Computed values

formula	space group	method	remark	energy of mixing ΔE_mix (reference states: CaLa2InO and CaLa2InS, both in space group P4/mmm) [meV/atom]
Ca2La4In2SO	I4/mmm, no. 139	r²SCAN	doubtful: the cell and its end members may not have kept one structure	-4.523